DFT results

We ran harmonic transition-state theory on r2SCAN+rVV10//rev-vdW-DF2 on *SiBrCH3 → *SiCH3 + *Br on TaSi2(10-12) (Si-terminated) (remark: the same calculation in rev-vdW-DF2 missed its lab check on barriers) and found that its decadic logarithm of the forward rate coefficient in s⁻¹ at 200 °C is 10.8, its decadic logarithm of the forward rate coefficient in s⁻¹ at 300 °C is 11.1, its decadic logarithm of the forward rate coefficient in s⁻¹ at 400 °C is 11.3 and its log10 of the site-normalized backward rate constant in s⁻¹ at unit coverages, 300 °C is 3.5.
When Ir(cyclo[CCHCHCHCH])* → Ir* + cyclo[CCHCHCHCH]* on Al/Ir-terminated IrAl(110) is calculated with harmonic transition-state theory on RPBE//rev-vdW-DF2, the decadic logarithm of the forward rate coefficient in s⁻¹ at 200 °C is -1.5, the decadic logarithm of the forward rate coefficient in s⁻¹ at 300 °C is 1.1, the decadic logarithm of the forward rate coefficient in s⁻¹ at 400 °C is 2.9 and the log10 of the site-normalized backward rate constant in s⁻¹ at unit coverages, 300 °C is 11.8.